Simulation summary

According to DFT (PBEsol), CoIrSc6 [I4/mmm] has a magnetic moment of 0.23 μB per atom.